Calculated properties

- Y2In (P63/mmc), +2.4% uniaxial strain along [1-100]: DFT (PBEsol) density of states within about 0.2 eV of the Fermi level 1.345 states/eV per atom, energy relative to the unstrained cell 2.007 meV/atom, uniaxial stress, positive in tension 1.042 GPa
- V₂Pd₈NiRu (C2/m): HISS calculated band gap 0.00 eV
- V4Cr (R-3m), at 12 GPa: r²SCAN+SOC volume 12.1 Å³/atom
- Ga₃SbNAs₃ (Pmm2): DFT (PBEsol) density of states within about 0.2 eV of the Fermi level 0.458 states/eV per atom
- chalcopyrite GaAlP₂, biaxial ε∥ = -1.5%, (001) plane: GFN1-xTB (tight binding) energy relative to the unstrained cell 3.333 meV/atom, mean in-plane stress, positive in tension -1.657 GPa
- Mg₄ZnS₃Se₂ (R3m), biaxial ε∥ = +0.5%, (0001) plane: DFT (r2SCAN) lattice constant a 4.064 Å, lattice constant c 49.40 Å, density 2.938 g/cm³, mean distance to the nearest neighbour 2.445 Å, shortest distance from S to its first shell of neighbours 2.337 Å, longest distance from S to its first shell of neighbours 2.472 Å
- Mg₂SiO₄ (P3̄m1), +2.4% strain along the [11̄00] axis, no transverse cell relaxation: hybrid DFT (HSE06) calculated smallest direct gap 6.499 eV; vs expt.: unstrained Mg2SiO4 (forsterite, Pnma): band gap 8.8 eV (298 K, approximate value)
- Hf₄AlSnC₂ (P6̄m2): DFT (PBEsol) bulk modulus 147 GPa
- SrMg2Zr2O7 (Imm2): DFT (r2SCAN) density 4.717 g/cm³, mean distance to the nearest neighbour 2.139 Å, lattice constant a 4.162 Å, lattice constant b 17.50 Å, lattice constant c 4.162 Å, mean distance from the Zr site to its 5 nearest neighbours 2.074 Å
- Ba₃Sr (P6̄m2): vdW-DF3-opt1 formation energy 0.01 eV/atom
- Sr₂Mg₅Ga₃ (Amm2): PET-MAD-S 1.6 (machine-learned potential) formation energy -0.28 eV/atom
- ZnGaAlSeTe3 (P1): hybrid DFT (HSE06) volume 29.4 Å³/atom
- Mg3ZrTi2Pd6 (Immm): HISS calculated band gap 0.00 eV
- MnPt₅ (P2/m): DFT (PBEsol) volume 14.7 Å³/atom
- Ga₄AlAs₃N₂ (C2), under 12 GPa pressure: DFT (r2SCAN) lowest optical phonon at the zone centre (negative if imaginary) 109.1 cm⁻¹
- CaMg₃H₄N₄ (P2): DFT (PBEsol) mean electron effective mass 0.30 m_e
- Pt₂SiGe₃ (Pm): DFT (r2SCAN) mean distance from Ge to its 4 nearest neighbours 2.529 Å, mean distance from Si to its 4 nearest neighbours 2.440 Å
- pyrite-type SnO2 (Pa-3): revM11 calculated smallest direct gap 8.293 eV; vs expt.: SnO2 (P42/mnm): band gap 3.5 eV (n-type electrode)
- NiPtSn₂ (P3̄m1): PBEsol+DMFT calculated band gap 0.00 eV
- HfAu₂Al (P6₃/mmc): vdW-DF2 density of states within about 0.2 eV of the Fermi level 0.603 states/eV per atom
- La₂Ru₄ZnSi₃ (P4̄m2): PET-OMat-S (machine-learned potential) bulk modulus 139 GPa
- Fe₂AsPTe₂ (P1̄): DFT (PBEsol) bulk modulus 136 GPa
- Ruddlesden-Popper Sr2TiO4 (I4/mmm), +1.5% biaxial strain in the (110) plane: SCAN+rVV10 energy relative to the unstrained cell 4.875 meV/atom, mean in-plane stress, positive in tension 4.115 GPa
- Mn₇Pd (Im3̄m): HSEsol density of states within about 0.2 eV of the Fermi level 0.461 states/eV per atom, spin polarisation near the Fermi level -54.14 %, shear modulus (Hill average) 46.84 GPa, Young's modulus (Hill average) 118.7 GPa, elastic constant C11 110.4 GPa, elastic constant C12 71.98 GPa
- BaVN₃ (Cmcm): DFT (PBEsol) density of states within about 0.2 eV of the Fermi level 0.239 states/eV per atom
- ZrAgGa₂ (P4/mmm), under 1.5 GPa pressure: DFT (PBEsol) density of states within about 0.2 eV of the Fermi level 0.351 states/eV per atom, mean Fermi velocity 6.333 10⁵ m/s
- Zn₃In₂O₆ (R3m): HLE17 calculated band gap 1.98 eV; vs expt.: Zn3In2O6 (lamellar, wurtzite-type ZnO slabs interspersed with InO3 lamella, R-3m): band gap 2.6 eV
- Co4Ni2Al3In3 (I4/mmm): DFT (PBEsol) net magnetic moment 0.15 μB/atom
- MgCdSTe (P3m1), +0.5% [0001] uniaxial strain: DFT (PBEsol) (remark: without LO-TO splitting) highest zone-center phonon frequency 341 cm-1
- YSeO₃F (P2₁/m), -1.5% [100] uniaxial strain: GW (G0W0 from r²SCAN) calculated band gap 6.68 eV
- AuGaTe₂ (I4̄2d): hybrid DFT (HSE06) volume 29.9 Å³/atom
- Rb₂VF₄ (I4/mmm), biaxial ε∥ = -1%, (001) plane: PBEsol+DMFT largest lasting moment of a d shell in the paramagnet 2.981 μB, largest instantaneous moment of a d shell 3.011 μB